* B2 nickel monoaluminide in Pm-3m, no. 221, under uniaxial strain of +3.6% in the [001] direction: MACE-MPA-0 (machine-learned potential) (remark: without LO-TO splitting) top zone-centre optical mode 274 cm^-1